* La2NI2Cl [C2/m, No. 12]: DFT-HSE06 theoretical band gap of the monolayer 2.84 eV